DFT results

compound	method	remark	result
Si(001) contacted by ZrSi2, with Ba segregation	r2SCAN with HSE06 band edges	this method failed its lab check	n-SBH 0.30 eV; p-SBH 0.82 eV
I4/mmm In(101) on P-3m1 SnS2(0001)	r2SCAN+rVV10 with HSE06 band edges	this method failed a lab check: a barrier's change between two metals on one substrate	n-SBH 0.24 eV; p-SBH 2.04 eV
Si(001) contacted by NbCrN	r2SCAN with HSE06 band edges	this method failed its lab check	n-SBH 0.58 eV; p-SBH 0.53 eV
Pm-3m TmTl(100) on P-4m2 AlInP2(001) [zincblende (100)]	r2SCAN+rVV10 with HSE06 band edges	this method failed a lab check: a barrier's change between two metals on one substrate; 4f levels left out	n-SBH 0.83 eV; p-SBH 1.35 eV
Au(111) contact to 1L HfS2	r2SCAN+rVV10 with HSE06 band edges	this method failed a lab check: a barrier's change between two contacts, against spectra	n-SBH 0.309 eV; p-SBH 1.744 eV
AlGaSb2(001) contacted by ScGe	r2SCAN with HSE06 band edges	this method failed its lab check	n-SBH 0.33 eV; p-SBH 0.51 eV
Re on BeTe(001)	r2SCAN with HSE06 band edges	this method failed a lab check: a barrier's change between two contacts on one III–V crystal; this method failed a lab check: a barrier's change between two nitrides or other such compounds on Si or Ge	n-SBH 2.28 eV; p-SBH 0.13 eV
Ge(110) contacted by PtSi	r2SCAN with HSE06 band edges	-	n-SBH 0.62 eV; p-SBH 0.04 eV
Ga(010)/B2O3(01−11)	r2SCAN+rVV10 with HSE06 band edges	-	n-SBH 3.45 eV
amorphous Al0.8Ga0.2O1.29N0.14–GaN interface	r2SCAN with hybrid band edges	a learned potential made the glass; this method failed a lab check: barrier for electrons	electron tunneling barrier 1.754 eV
ScSn2 on GaAs(001)	r2SCAN with HSE06 band edges	this method failed its lab check	n-SBH 0.20 eV; p-SBH 1.02 eV
Ir(111)/Cu2O(111)	r2SCAN+rVV10 with HSE06 band edges	-	n-SBH 1.19 eV
Ni3P(110) (I-4) deposited on Li3P(0001) (P63/mmc)	r2SCAN+rVV10 with HSE06 band edges	this method failed a lab check: a barrier's change between two metals on one substrate	n-SBH 0.19 eV; p-SBH 1.09 eV
H-terminated diamond(001) contacted by MoRh3	r2SCAN with HSE06 band edges	this method failed its lab check	n-SBH 4.54 eV; p-SBH 0.75 eV
GaN(000-1) contacted by VIr	r2SCAN with HSE06 band edges	this method failed its lab check	n-SBH 0.28 eV; p-SBH 2.87 eV
Bi(0001) (R-3m) deposited on BaAl2O4(0001) (P6322)	r2SCAN+rVV10 with HSE06 band edges	this method failed a lab check: a barrier's change between two metals on one substrate	n-SBH 2.63 eV; p-SBH 3.00 eV
ZnO(10-10) contacted by Pt3In	r2SCAN with HSE06 band edges	this method failed its lab check	n-SBH 0.25 eV; p-SBH 2.25 eV
V2B3(010) (Cmcm) deposited on NaH(100) (Fm-3m)	r2SCAN+rVV10 with HSE06 band edges	this method failed a lab check: a barrier's change between two metals on one substrate	n-SBH 1.29 eV; p-SBH 3.60 eV
graphite contact to 1L WSSe (S side down)	r2SCAN+rVV10 with HSE06 band edges	this method failed a lab check: a barrier's change between two contacts, against spectra	n-SBH 0.469 eV; p-SBH 1.461 eV
AlGaN2(000-1) contacted by TaN	r2SCAN with HSE06 band edges	this method failed its lab check	n-SBH 1.85 eV; p-SBH 2.33 eV
NiSi on Si(110), with segregated Pt	r2SCAN with HSE06 band edges	this method failed its lab check	n-SBH 0.54 eV; p-SBH 0.58 eV
Zr on CdSe(0001)	r2SCAN with HSE06 band edges	this method failed a lab check: a barrier's change between two contacts on one III–V crystal; this method failed a lab check: a barrier's change between two nitrides or other such compounds on Si or Ge	n-SBH -0.65 eV; p-SBH 2.07 eV
P213 CoSi(111) on Cmcm BaPdS2(110)	r2SCAN+rVV10 with HSE06 band edges	this method failed a lab check: a barrier's change between two metals on one substrate	n-SBH 0.14 eV; p-SBH 1.06 eV
amorphous Ge2Y2O7 on 4H-SiC	r2SCAN with hybrid band edges	a learned potential made the glass; this method failed a lab check: barrier for electrons	electron tunneling barrier 0.21 eV